DFT results

RbK2OsO4 (I-4m2) / HSE06 hybrid DFT / largest spin moment on one atom: 0.705 μB
(100) Na2SrCoO4 surface (I-4), 8.5 Å slab / HSE06 hybrid DFT / largest spin moment on one atom: 2.248 μB